Relaxed structures from a DFT study of the reaction SiH4* → SiH3* + H* on Si-terminated tetragonal WSi2(112) precovered with 16.9 F per nm²

They can include metastable forms and reference structures, such as a clean host or a free molecule. Learned potentials proposed many of the starting structures, and made any amorphous part.

A slab (F21Si60W24), relaxed in rev-vdW-DF2 with the first 48 atoms held:
105
Lattice="12.8777 0 0 -3.2607 9.6582 0 0 0 25" pbc="T T F"
Si 3.079 3.092 6
Si 9.518 3.092 6
Si -0.154 6.311 6
Si 6.285 6.311 6
Si 3.051 9.531 6
Si 9.49 9.531 6
Si 5.51 2.3 6.67
Si 11.949 2.3 6.67
Si 2.276 5.519 6.67
Si 8.715 5.519 6.67
Si -0.957 8.739 6.67
Si 5.482 8.739 6.67
W 1.479 1.485 7.322
W 7.918 1.485 7.322
W 4.685 4.705 7.322
W 11.124 4.705 7.322
W 1.451 7.924 7.322
W 7.89 7.924 7.322
Si 3.887 0.671 7.973
Si 10.326 0.671 7.973
Si 0.654 3.89 7.973
Si 7.093 3.89 7.973
Si 3.86 7.109 7.973
Si 10.299 7.109 7.973
Si 3.085 3.098 8.643
Si 9.524 3.098 8.643
Si -0.148 6.317 8.643
Si 6.29 6.317 8.643
Si 3.057 9.537 8.643
Si 9.496 9.537 8.643
W 5.493 2.283 9.294
W 11.932 2.283 9.294
W 2.26 5.503 9.294
W 8.699 5.503 9.294
W -0.973 8.722 9.294
W 5.465 8.722 9.294
Si 1.462 1.468 9.946
Si 7.901 1.468 9.946
Si 4.668 4.688 9.946
Si 11.107 4.688 9.946
Si 1.435 7.907 9.946
Si 7.874 7.907 9.946
Si 3.893 0.676 10.616
Si 10.332 0.676 10.616
Si 0.66 3.896 10.616
Si 7.099 3.896 10.616
Si 3.866 7.115 10.616
Si 10.304 7.115 10.616
W 3.073 3.09 11.237
W 9.493 3.079 11.233
W -0.166 6.298 11.236
W 6.258 6.295 11.24
W 3.044 9.509 11.228
W 9.48 9.519 11.234
Si 5.512 2.208 11.916
Si 2.192 5.524 11.917
Si -0.986 8.699 12.041
Si 11.888 2.253 12.073
Si 8.632 5.464 12.058
Si 5.441 8.673 12.12
Si 7.943 1.477 12.465
Si 4.64 4.68 12.479
Si 11.107 4.708 12.488
Si 1.476 7.943 12.526
Si 7.894 7.949 12.497
Si 1.509 1.515 12.556
W 3.956 0.687 13.162
W 7.009 3.865 13.243
W 0.665 3.951 13.168
W 10.336 7.127 13.205
W 10.33 0.746 13.314
W 3.833 7.048 13.26
Si 3.004 3.016 13.797
Si 9.072 9.103 14.237
Si -0.66 5.726 14.355
Si 5.412 2.342 14.544
Si 8.798 2.434 14.485
Si 2.385 5.39 14.538
Si 2.552 9.008 14.459
F 0.677 0.565 14.62
Si 5.527 5.471 14.567
F 6.979 0.464 14.926
F 9.778 3.981 15.005
Si 8.301 4.903 15.03
F 9.198 6.298 14.98
Si -1.209 8.219 15.034
F -0.276 9.608 15.045
F -0.125 2.982 15.081
Si 5.111 8.009 15.144
F 6.136 9.327 15.096
F 0.231 7.216 15.164
F 6.498 6.934 15.378
Si 11.625 1.86 15.649
F 8.61 8.582 15.7
F -1.088 5.307 15.857
F 8.416 2.1 16.011
F 5.028 5.01 16.03
F 2.034 8.694 15.952
F 5.284 2.25 16.138
F 2.186 5.327 16.129
F 7.947 4.904 16.574
F -1.659 8.202 16.55
F -0.365 1.088 16.729
F 10.787 2.707 16.706
F 4.665 8.077 16.662
